Calculated properties

r2SCAN+D3(BJ) gives tetradymite-type Bi$_2$SeTe$_2$ (uniaxial [1$\bar{1}$00] strain of +1.5%) an energy relative to the unstrained cell of 1.326 meV/atom and a uniaxial stress, positive in tension of 0.865 GPa.
PET-OMat-S (machine-learned potential) predicts that CoNb$_{10}$Rh (#12) ((100)-plane biaxial strain: +3%, cell clamped out of plane) has an energy relative to the unstrained cell of 36.92 meV/atom and a mean in-plane stress, positive in tension of 10.72 GPa.
r2SCAN meta-GGA gives Al$_4$NP$_3$ (#38) ((001)-plane biaxial strain: +1.5%, cell clamped out of plane) an energy relative to the unstrained cell of 5.505 meV/atom and a mean in-plane stress, positive in tension of 3.273 GPa.
r2SCAN meta-GGA predicts that CuHg2GaSe4 (I-4) (+2.25% shear strain between [110] and [001]) has an energy relative to the unstrained cell of 1.160 meV/atom and a shear stress of 0.656 GPa.
GFN1-xTB (tight binding) gives Al$_6$As$_5$Sb (#156) (+3% equibiaxial strain in (0001)) an energy relative to the unstrained cell of 14.40 meV/atom and a mean in-plane stress, positive in tension of 3.263 GPa.
MACE-MPA-0+D3(BJ) (machine-learned potential) gives AgCa$_2$IO$_6$ (#146) (uniaxially strained by +4.5% along [1$\bar{1}$00], zero transverse strain) an energy relative to the unstrained cell of 13.13 meV/atom and a uniaxial stress, positive in tension of 6.345 GPa.
PET-OMat-S (machine-learned potential) gives infinite-layer CaCuO$_2$ (+1.6% equibiaxial strain in (110)) an energy relative to the unstrained cell of 4.818 meV/atom and a mean in-plane stress, positive in tension of 3.864 GPa.
MACE-MPA-0 (machine-learned potential) predicts that MgS$_4$Se$_2$Zn$_5$ (#156) (+1% equibiaxial strain in (0001)) has an energy relative to the unstrained cell of 1.644 meV/atom and a mean in-plane stress, positive in tension of 1.184 GPa.
r2SCAN meta-GGA gives Pb4SnTe5 (R-3m) (-1% biaxial strain in the (0001) plane) an energy relative to the unstrained cell of 1.391 meV/atom and a mean in-plane stress, positive in tension of -0.654 GPa.
SevenNet-l3i5 (machine-learned potential) predicts that potassium niobate (#99) (uniaxial [001] strain of -2%) has an energy relative to the unstrained cell of 1.615 meV/atom and a uniaxial stress, positive in tension of -2.031 GPa.
DFT (PBEsol) predicts that SiSn (P-6m2) (+2% biaxial strain in the (0001) plane, other dimensions held) has an energy relative to the unstrained cell of 9.700 meV/atom and a mean in-plane stress, positive in tension of 2.730 GPa.
Tersoff (force field) gives wurtzite GeSi (#186) ([11$\bar{2}$0]–[0001] shear strain: +3.6%) an energy relative to the unstrained cell of 4.399 meV/atom and a shear stress of 1.830 GPa.
vdW-DF2 predicts that Al$_6$Cu$_2$Pt$_3$Rh (#107) (+2% equibiaxial strain in (001)) (remark: doubtful) has an energy relative to the unstrained cell of 5.855 meV/atom.
r2SCAN meta-GGA predicts that Cd3ZnS3Te (P3m1) (-1.5% biaxial strain in the (0001) plane) has an energy relative to the unstrained cell of 3.332 meV/atom and a mean in-plane stress, positive in tension of -1.386 GPa.
DFT (PBEsol) gives chalcopyrite copper gallium telluride (uniaxial [110] strain of +3%) an energy relative to the unstrained cell of 5.227 meV/atom and a uniaxial stress, positive in tension of 2.061 GPa.
MACE-MPA-0 (machine-learned potential) predicts that AlGaN$_2$ (#166) (uniaxial [0001] strain of +0.75%) has an energy relative to the unstrained cell of 0.772 meV/atom and a uniaxial stress, positive in tension of 3.658 GPa.